tetragonal Fe4Sn2U (P4_2/mnm, tetragonal) by PBEsol (remark: doubtful) => a 7.096 Å, cell parameter along the c axis 4.447 Å, density 10.37 g/cm3, ⟨dNN⟩ 2.478 Å, shortest interatomic distance 2.331 Å
triclinic AlGa2InN2P2 (P1, triclinic) by PBEsol (remark: doubtful: it relaxed to a cell whose proportions differ from the given one's by over 8%) => V/N 16.2 A^3/atom